Compound & Space group & System & Method & Remark & Work function [eV] & measured \\
\hline
BaCaCuO$_{3}$ & C2/m & (100) facet, 6.2 Å thick film & r2SCAN & doubtful & 1.85 & - \\
BaPdCuSb$_{2}$ & P4/nmm & (100) facet, 9.3 Å thick film & HSE06 & - & 3.88 & - \\
BaPdAs & P-6m2 & (11-20) surface, 8.6 Å film & r²SCAN+SOC & - & 3.24 & - \\
Zr$_{2}$PtGe & P2$_{1}$/m & (010) facet, 3.9 Å thick film & HSE06 & - & 3.79 & - \\
SiC & Cm & (010) facet, 7.4 Å thick film & r2SCAN & - & 5.10 & SiC (phase not stated): work function = 3.5 eV (thermionic emission) \\
TaMoN$_{2}$ & P$\bar{6}$m2 & (11$\bar{2}$0) facet, 5.7 Å thick film & optB88-vdW & - & 3.76 & - \\
LaIrIn$_{2}$ & Cmcm & (001) facet, 8.1 Å thick film & r²SCAN+SOC & - & 3.85 & - \\
TaNb$_{2}$Mo$_{3}$ & P4/mmm & (101) facet, 9.1 Å thick film & r²SCAN+SOC & - & 3.71 & - \\